Simulation summary

Q: What does r2SCAN+rVV10 give for a (010)-oriented surface of TlHg₂Cl₅ (space group P2₁/m)?
A: The surface energy is 0.17 J m-2.

Q: What does r2SCAN+rVV10 give for BaSe₂ (space group C2/c)?
A: The theoretical smallest direct gap is 1.11 eV.

Q: What does r2SCAN, from the optical spectrum give for Sc₄SbS₂ (space group Cmcm)?
A: The Drude plasma energy ħω_p is 2.12 eV.

Task: estimate the r2SCAN+U result for RhMoO4 (space group Cmmm) (remark: the magnetic order is undecided).
Answer: net magnetization 0.17 μ_B/atom

Task: estimate the DFT-r2SCAN result for KAu₂Tl (space group Pmma).
Answer: K_0 26 GPa

Q: What does r2SCAN+rVV10 give for Cs₂AlBi₂ (space group Pnma)?
A: The theoretical smallest direct gap is 1.08 eV.

Task: estimate the r2SCAN+rVV10 result for HfNH (space group R3̄m).
Answer: net magnetization 0.00 μ_B/atom

Q: What does a photodiode's simulation (drift-diffusion from r2SCAN and HSE06, with an input set by hand) give for In₂Al₃BiSb₄ (space group R3m) (wavelength: 980, thickness: 1000, diameter: 20, bias: 1, gap: HSE06, bands: hse06, electron mobility: 3200, hole mobility: 50) (remark: with an input set by hand)?
A: The photodetector bandwidth is 9.72 GHz, the QE at 980 nm is 86 %, the bandwidth-efficiency product is 8.38 GHz and the photodiode saturation current density is 1086.2 A/cm².

Task: estimate the strained cells' stresses (r2SCAN+U+rVV10) result for O1-NiO₂ (space group P3̄m1).
Answer: longitudinal modulus M passed to AMSET 157 GPa

Q: What does DFT-r2SCAN give for NaY₆Bi₂MgTe₆ (space group P3m1)?
A: The electrical resistivity of a square nanowire 8 nm wide at 300 K (r2SCAN) is 63.5 μΩ-cm.

Task: estimate the DFT-r2SCAN result for TiMoN2 (space group Pmmn).
Answer: K_0 331 GPa

Task: estimate the r2SCAN+rVV10 result for Ge₅As₅P₂₄ (space group P1̄).
Answer: net magnetization 0.00 μ_B/atom

Task: estimate the r2SCAN+rVV10 result for Si₃BC₃P (space group R3m).
Answer: atomic volume 10.6 Å^3/atom

Task: estimate the DFT-r2SCAN result for ZnGa₂O₄ (space group R3̄).
Answer: atomic volume 13.1 Å^3/atom

Q: What does DFT-r2SCAN give for NaZn₁₃ (space group Fm3̄c)?
A: The E_form is -0.09 eV per atom.

Task: estimate the G0W0 from r2SCAN result for Sc₃HfN₄ (space group C2/m).
Answer: hot-electron lifetime at 2 eV (G0W0) 6.0 fs, G0W0 electron inelastic mean free path at 2 eV 4.6 nm and G0W0 electron inelastic mean free path at 5 eV 0.5 nm